Li₂Si₂S₅ (space group I4̄) by r2SCAN -> formation energy -0.99 eV/atom
LiEu₂CuSb₂ (space group Pmmn) by r2SCAN -> formation energy -0.95 eV/atom
vacancy-ordered double perovskite potassium hexachlorotitanate (space group Fm3̄m) by r²SCAN+rVV10 -> formation energy -2.15 eV/atom; vs expt.: formation enthalpy -1747 kJ/mol
MgMn₂MoO₆ (space group R3) by r2SCAN -> formation energy -2.23 eV/atom